NaLiSn2I6 (R3) | DFT-r2SCAN (remark: doubtful) | electron effective mass m* 0.54 m_e
Zr6ScGa2N3 (C2/m, monoclinic) | DFT-r2SCAN | cell volume per atom 17 Å³ per atom
Mg4ZnO5 (I4/mmm, tetragonal) | DFT-PBEsol | harmonic mean of the directional hole effective masses 0.828 m_e | Voigt–Reuss–Hill shear modulus 113.5 GPa | E_Hill 277.3 GPa | elastic constant C11 328.3 GPa | elastic constant C12 63.82 GPa
CuHg2AlSe4 (I-4, tetragonal) | DFT-r2SCAN | ΔEf -0.5 eV atom⁻¹
CsSrH2F (P4/mmm, tetragonal), +2% biaxial strain in the (001) plane | CHGNet 0.3.0 (machine-learned potential) | cell volume per atom 24 Å³ per atom
YSi2TaO8 (I-4m2, tetragonal) | DFT (LDA) (remark: doubtful: it includes the strain energy of another functional's geometry) | ΔEf -3.4 eV atom⁻¹
MgAg2SnSe4 (I-42m, tetragonal) | HSEsol | θD from the mean sound velocity 185.7 K
Y3NbO7 (Cmcm) | DFT-r2SCAN | harmonic mean of the directional hole effective masses 2.024 m_e